| Compound | Case | Method | Remark | Solute segregation energy, referenced to a substitutional site in bulk NiAl (negative values favour segregation) [eV] |
|---|---|---|---|---|
| NiAl(110)/SiO2(0001) coincidence interface (α-quartz, O-terminated), Mg on Ni site | substituting for Ni 0.8 Å from the interface plane, one solute atom per 1.74 nm², matched at 15:8 surface cells, rotated by 30°, SiO2 strained by 2.9% and 0.8% | r2SCAN meta-GGA | not checked against measurements; an idealized interface, with no sites tried inside the SiO2; the partner has distorted | -2.52 |
| Zn→Al substitution (Zn in place of Al) at the Σ3 (111)[1-10] symmetric tilt GB in CsCl-structure NiAl | substituting for Al 1.8 Å from the boundary plane, one solute atom per 0.57 nm² | r2SCAN meta-GGA | not checked against measurements | 0.01 |